Within PBE+U, CsNi2O3 (C2/m) is found to have a net moment of 0.0 μB/atom.
VBrCl (Cm) (+1% uniaxial strain along [100]) was studied in HSE06, where its net moment equals 0.0 μB/atom.
iron orthoniobate (FeNbO₄) (Cmmm) (spins alternating (001) planes) was studied in PBEsol, where its net moment equals 0.0 μB/atom.
Within revPBE, lanthanum orthoferrite (LaFeO₃) (R3̄c) (started as R-3c) is found to have a net moment of 0.6 μB/atom. When LaFeO3 (orthorhombic perovskite, Pnma) is measured, the saturation moment per atom is 0.0088 μB (single crystal, in a saturating field, weak ferromagnetic moment of canted antiferromagnet, bulk).
Within PBE, ordered MnGa₀.₆Al₀.₄ (C2/m) (spins ferromagnetic) is found to have a net moment of 1.2 μB/atom.
Within PBE, the Mn-Fe-Pd-Ni compound MnFe₂PdNi₁₂ (R3̄m) is found to have a net moment of 1.0 μB/atom.
Within PBE+U, strontium calcium nickel oxide (SrCaNi₂O₄) (Pmmm) is found to have a net moment of 0.0 μB/atom.
Li2MnF6 (P-31m) was studied in PBEsol, where its net moment equals 0.3 μB/atom.
Within RPBE, the Cu-Rh-Co-Al compound Cu₂RhCoAl₄ (P4/mmm) is found to have a net moment of 0.1 μB/atom.
sodium iron vanadium fluoride (Na₂FeVF₇) (Ima2) was studied in PBE+U, where its net moment equals 0.2 μB/atom.
the Ho-Os-Sn compound HoOs₂Sn₂ (I4/mmm) was studied in r2SCAN, where its net moment equals 0.8 μB/atom.
scandium nickel fluoride (ScNiF₅) (Cmcm) was studied in PBE+U, where its net moment equals 0.0 μB/atom.